At the r2SCAN+rVV10//rev-vdW-DF2 level, the reaction Rh(acac)(CO)2* → Rh(acac)(CO)* + CO* on Rh(211) precovered with 7.3 CO per nm² (1.78 nm² cell, acac: acetylacetonate) (remark: the same calculation in rev-vdW-DF2 missed its lab check on clean surfaces' barriers; the slab's lower magnetic state isn't used; it binds differently on the clean surface) shows a difference in gas-referenced transition-state energy between the covered and clean surfaces (covered − clean) of 1.72 eV.